Compound & Case & Functional & Remark & Result \\
\hline
near-interface H_i at the GaN(0001)/pseudomorphic Al0.25Ga0.75N interface & 5.0 Å into the Al0.25Ga0.75N from interface 1, the Ga face, (0001), of GaN against Al0.25Ga0.75N, bonded to 1 Ga + 1 N at charge +1, bonded to 1 Al + 2 Ga at charge -1 & TASK & one site in one model; the same calculation in HSE06 missed its lab check & ε(+1/-1) − E_VBM, GaN 2.39 eV \\
interstitial H atom near the interface of SiO2 with GaN(1-100) & 5.7 Å into the GaN from interface 1, bonded to 1 Ga + 1 N at charge +1, bonded to 3 Ga at charge -1 & TASK & one site in one model; the same calculation in HSE06 missed its lab check & ε(+1/-1) − E_VBM, GaN 2.34 eV \\
interstitial O near the interface of Al2O3 on GaN(0001) & 3.1 Å into the amorphous Al2O3 from interface 1, the Ga face, (0001), of GaN against Al2O3, bonded to 2 Al + 1 O at charge 0, bonded to 3 Al at charge -2 & HSE06 hybrid DFT & one site in one model; this method missed its lab check & ε(0/-2) − E_VBM, GaN 1.04 eV; E_CBM(GaN) − ε(0/-2) 2.17 eV; thermodynamic transition level ε(0/-2) relative to the valence band maximum of amorphous Al2O3 1.79 eV; (0/-2) charge transition level below the CBM of amorphous Al2O3 3.65 eV \\
single nitrogen vacancy near the interface of fully strained Al0.5Ga0.5N on (0001)-oriented GaN & GaN (000-1) N-face against Al0.5Ga0.5N, interface 2, 6.2 Å into GaN, site bonded to 4 Ga & TASK & one site in one model; a metastable level in HSE06; the same calculation in HSE06 missed its lab check & ε(+3/+2) − E_VBM, GaN 0.03 eV \\
N vacancy near the interface of Si3N4 on the polar faces of GaN & GaN (000-1) N-face against Si3N4, interface 2, 6.0 Å into GaN, site bonded to 4 Ga & r2SCAN meta-GGA & one site in one model; one charge is only metastable; the same calculation in HSE06 missed its lab check & ε(+1/0) − E_VBM, GaN 2.38 eV; ε(0/-1) − E_VBM, GaN 2.53 eV \\
interstitial H atom near the interface of Al2SiO5 with GaN(0001) & 5.1 Å into the GaN from interface 2, the N face, (000-1), of GaN against Al2SiO5, bonded to 1 Ga + 1 N at charge +1, bonded to 3 Ga at charge -1 & TASK & one site in one model; one charge is only metastable; the same calculation in HSE06 missed its lab check & ε(+1/0) − E_VBM, GaN 3.30 eV \\